1. VF(OH)3(H2O)⁻ (aq), trigonal bipyramidal, triplet: B3LYP-D4/C-PCM with no outer waters highest normal-mode frequency (harmonic) 3825 cm⁻¹
2. [Mo(H3SiO4)(OH)3(H2O)]⁰(aq), trigonal bipyramidal, triplet, ligand bound by 1 O, protonated at O ×3; ligand, in any protonation state: silicate: B3LYP-D4/C-PCM with no outer waters highest normal-mode frequency (harmonic) 3814 cm⁻¹